Simulation summary

Calculations on heavily boron-doped 4H-SiC (P6_3mc) with 1.56% silicon-site substitution (7.6×10²⁰ cm⁻³) (periodic array of neutral dopants, site beside 4 C (hexagonal), at the undoped r2SCAN lattice, site symmetry 3m, no spin-orbit coupling) with TASK on r²SCAN geometries (remark: not checked against measurements; another form is close in energy, and other methods may prefer it) yield a ratio of doped to pristine band group velocity at the Fermi level, with supercell folding corrected for of 1, a retained spectral weight (unfolded band, Fermi surface) of 88 %, a boron admixture in the band at the Fermi energy of 1.3 % and a site-projected band weight at the Fermi surface (replaced atom, before doping) of 0.4 %. Calculations on the gas-phase ion-pair formation e⁻ + dmp → (CH3)2NCH2CH2⁺ (rearranged) + CH2⁻ + e⁻ (parent molecule: 3-dimethylaminopropyl radical) with PBE0-D3(BJ)//ωB97X-D3(BJ) (remark: not checked against measurements) yield a thermochemical threshold Eth(0 K) of 8.34 eV. With DFT-r2SCAN, we obtain for an ordered alloy formed by replacing 1 out of every 16 Ge atoms with B in Ge (space group No. 227) (neutral Ge15B cell of symmetry F-43m, in tension along [111], other stresses relaxed) a transverse strain perpendicular to the loading direction and to [11̄0] at 1% tensile strain of -0.2 %, a transverse strain perpendicular to the loading direction and to [11̄0] at 2.5% tensile strain of -0.4 %, a transverse strain perpendicular to the loading direction and to [11̄0] at 5% tensile strain of -0.8 %, a transverse strain perpendicular to the loading direction and to [11̄0] at 7.5% tensile strain of -1.0 %, a transverse strain perpendicular to the loading direction and to [11̄0] at 10% tensile strain of -1.3 % and a transverse strain perpendicular to the loading direction and to [11̄0] at 12.5% tensile strain of -1.5 %. With RPBE//rev-vdW-DF2, we obtain for the reaction cyclo[CH(CH2CH3)CH2CH2CH2CH2]* → cyclo[C(CH2CH3)CH2CH2CH2CH2]* + H* on Al/Ni-terminated NiAl(110) (remark: not checked against measurements) a reaction energy E_rxn, non-interacting separate adsorbates of 1.25 eV. Calculations on HF₂⁻-mediated Si–N bond breaking in the Si(NHSiH₃)₂F-NHSiH₃ cluster model of silicon nitride in water (3 further explicit waters, etchant at 1 mol/L, associative path) with LC-ωPBE-D3(BJ)/SMD//B3LYP-D4 (remark: this method missed its lab check; the change with temperature is unreliable; ωB97M-V's Si-N barriers are far below those from measured etch rates) yield a log10 of the Eyring rate constant per bond (s⁻¹) at 80 °C and 1 M etchant of 4.3. Calculations on a Cl atom (in Cl3MoO; bonded to Mo; one of 3 alike) of reacted MoOCl4 (split into Cl3MoO (on O) and Cl (on Si)) on amorphous SiO₂ surface with F at an areal density of 4.1 atoms/nm² (coverage 0.69 per nm²) with r²SCAN ΔSCF on r²SCAN+rVV10 geometries (remark: its lab check passed, but had no case like this; one small patch, and a learned potential made the glass; the surface is metastable, as it has a lower form; other products may be lower) yield a Cl 2p3/2 binding energy (referenced to the vacuum level of the adsorbate-free surface, calibrated to one measured line) of 205.23 eV. With r²SCAN ΔSCF, we obtain for an O–vacancy defect pair (O_Se–V_Se) in 2H-WSe₂ (space group No. 194) (2H polytype, at the measured lattice, charge 0, atom: W with 1 O at 2.05 Å and 4 Se at 2.53 to 2.54 Å, 2.1 Å from the defect) (remark: such values missed their lab check, which had only other elements) a W 4f BE shift vs. pristine crystal of 0.23 eV, an initial-state term of ΔEB(W 4f) (defective minus perfect crystal) of 0.25 eV and a final-state term of the W 4f CLS (referenced to the defect-free bulk) of -0.02 eV. With PBE0-D3(BJ) on r²SCAN+rVV10 geometries, we obtain for the reaction Si-O + HF → Si-F + H-O of one molecule with one Si-O bond in SiO₂ (amorphous, Si:OH = 6:1, model formula Si₃₆O₇₅H₆) (at one 1.61 Å bond picked for a low transition state, with the attacked Si bonded to 4 O, and the leaving O to 2 Si at an angle of 130° to the bond) (remark: the same calculation in r2SCAN+rVV10 missed its lab check on reaction energies; the glass is a bond-switching model; the attacked bond doesn't fully break) an energy of reaction from the separated gas molecule and glass, negative when energetically favored of 0.31 eV. With LC-ωPBE-D3(BJ)/SMD//B3LYP-D4, we obtain for B–F hydrolysis of [B(OH)F₂-F]⁻ (aq, HF-assisted) (3 further explicit waters, etchant at 1 mol/L, dissociative path) (remark: this method missed its lab check; the change with temperature is unreliable; rough, as its top isn't a saddle) a log10 of the Eyring rate constant per bond (s⁻¹) at 80 °C and 1 M etchant of -2.0. Calculations on the reaction [C2H5O]* + HfCl4 → Cl* + [C2H5O]HfCl3 at a full inhibitor layer of ethanol (bound by EtOH → C2H5O* + ½ H2; 5.9 per nm²), less one molecule per cell, on bare (110) face of molybdenum (1.54 nm² cell, gas at 10 Pa) with transition-state theory on rev-vdW-DF2//r²SCAN+rVV10 (remark: not checked against measurements; from a constrained structure, not a true saddle; the reference layer relaxed to a lower form; the top may be a constrained point on the way into the layer; with estimated vibrations) yield a log10(k_−1/s⁻¹) for the reverse step at 250 °C of 0.1 and a base-10 logarithm of the reactive sticking coefficient, 250 °C of -9.7. With optB88-vdW//rev-vdW-DF2, we obtain for CHCHC adsorbed on the Hf/N termination of HfN(100) (remark: the same calculation in rev-vdW-DF2 missed its lab check; the program warned about an electronic state) an E_f (vs. CH₄(g), H₂(g)) of 4.15 eV. With PBE0-D3(BJ)//ωB97X-D3(BJ), we obtain for the gas-phase dissociative electron attachment e⁻ + OsCp → Os + Cp⁻ (remark: not checked against measurements; a structure keeps a stray imaginary mode) a thermochemical threshold Eth(0 K) of 1.74 eV. Calculations on gaseous RuOI⁺ (singlet, cation of: iodooxoruthenium) with r²SCAN-D4//ωB97X-D3(BJ) (remark: a ground state's spin is unsure) yield an electronic spin-state splitting (quintet minus singlet) of -0.09 eV. Calculations on an O atom (bonded to 1 Ga and 2 Zn; 3.27 Å from the defect) at an O vacancy holding one H (charge +1; as H on metal; the missing O was bonded to 2 Ga and 2 Zn; nearest metals Ga at 1.7 Å, Zn at 2.5 Å, Zn at 2.7 Å, Zn at 3.4 Å and Ga at 3.6 Å) in amorphous Ga-Zn-O with Ga:Zn = 1:2 with DFT-r2SCAN (remark: such values missed their lab check; a learned potential made the glass; includes a lasting rearrangement of the glass) yield a nuclear quadrupole coupling constant C_Q of ¹⁷O of 4.98 MHz and a ηQ of 0.79. Calculations on the reaction MoO2NCl* → MoO2Cl* + N* on Mo/N-terminated β-Mo2N(001) with optB88-vdW//rev-vdW-DF2 (remark: the same calculation in rev-vdW-DF2 missed its lab check) yield a forward activation barrier from the adsorbed reactant of 0.83 eV. With rev-vdW-DF2//PBE0-D3(BJ), we obtain for the gas-phase reaction SiCl2(CH3)2 → C2H6 + SiCl2 (remark: not checked against measurements) a ΔH_rxn at 298 K of 189.2 kJ mol⁻¹. Calculations on a free-standing (011) film of 8 cation layers cut from polar orthorhombic (Pca21) Hf0.5Zr0.5O2 (polar axis c, Hf and Zr in alternate planes, with 1 × (O replaced by 2 F) on each face per 37 Å² cell, faces named by its polarization as cut) with r²SCAN+rVV10 (remark: not checked against measurements; the film left that phase as it relaxed, and what it became depends on the search) yield an average Bader charge on the cations of cation plane 7, counting from the surface with positive polarization charge of 2.68 e and an average Bader charge on the cations of cation plane 8, counting from the surface with positive polarization charge of 2.65 e. Calculations on a Ta atom occupying an In lattice site (Ta_In) in cubic InP (space group No. 216) (neutral, 2 unpaired electrons, 1e20 defects/cm³) with r²SCAN + T-matrix and Boltzmann transport (remark: this method missed its lab check; leaves out scattering by the defect's spin or reorientation) yield a mean phonon scattering rate at 0.5 THz due solely to defect-induced IFC changes of 0.014 ns⁻¹, a mean phonon scattering rate at 1 THz due solely to defect-induced IFC changes of 0.32 ns⁻¹, a mean phonon scattering rate at 1.5 THz due solely to defect-induced IFC changes of 3.9 ns⁻¹, a mean phonon scattering rate at 2 THz due solely to defect-induced IFC changes of 25 ns⁻¹ and a mean phonon scattering rate at 3 THz due solely to defect-induced IFC changes of 34 ns⁻¹. Calculations on AlCp adsorbed on Al/Sc-terminated Al3Sc(111) with RPBE//rev-vdW-DF2 (remark: the same calculation in rev-vdW-DF2 missed its lab check) yield a formation energy (against AlCp(g)) of -1.24 eV and a reaction energy of formation from solid aluminum, gaseous CH₄ and gaseous H₂ of 5.98 eV. Calculations on a C atom (in C4H13NSi2; bonded to 3 H and Si; one of 4 alike) of reacted SiMe3(NHSiMe3) (split into C4H13NSi2 (on Rh) and 2 × CH3 (on Rh)) on adsorbate-free Rh (111) facet (coverage 1.01 per nm²) with RPBE ΔSCF on r²SCAN+rVV10 geometries (remark: its lab check passed, but had no case like this; other products may be lower; the hole is probably overscreened in this small cell) yield an EB(C 1s) (EF = 0, calibrated to one experimental line) of 284.29 eV. Calculations on a surface Co atom (bonded to H and 9 Co, and to Si of the adsorbate; 0.1 Å above the adsorbate-free surface's top heavy atom; one of 2 alike) beside reacted SiH2Cl2 (split into Cl2Si (on Co) and 2 × H (on Co)) on adsorbate-free Co (0001) facet (coverage 1.19 per nm²) with PBEsol ΔSCF on r²SCAN+rVV10 geometries (remark: its lab check passed, but had no case like this; its calibration, in a metal, may not carry over; other products may be lower; about the mean of a spin-split line) yield an EB(Co 2p3/2) (EF = 0, calibrated to one experimental line) of 778.36 eV. Calculations on the gas-phase dissociative electron attachment e⁻ + TaMe → Ta⁻ + CH3 with CCSD(T)//ωB97X-D3(BJ) (remark: not checked against measurements; an atom's spin-orbit lowering may be too small) yield a thermochemical threshold Eth(0 K) of 2.47 eV. Calculations on an O atom (bonded to 2 Ga and 1 Zn; 2.70 Å from the defect) at an O vacancy holding two H (charge +2; as one H on metal and a hydroxyl; the missing O was bonded to 1 In, 1 Ga and 2 Zn; nearest metals Ga at 1.7 Å, Zn at 2.1 Å, Zn at 2.3 Å, In at 2.8 Å and Ga at 3.5 Å) in amorphous indium gallium zinc oxide with an atomic ratio of In:Ga:Zn = 1:3:2 with HSE06 on r²SCAN geometries (remark: such values missed their lab check; a learned potential made the glass) yield a nuclear quadrupole coupling constant C_Q of ¹⁷O of 5.16 MHz. Calculations on substitutional Cu on one Al site 4.7 Å below the Al-terminated θ-CuAl₂(001) surface with RPBE on rescaled rev-vdW-DF2 geometries (remark: the same calculation in rev-vdW-DF2 missed its lab check on pure metals) yield a ΔE_sub (Cu from Cu(s), Al to Al(s)) of 0.25 eV.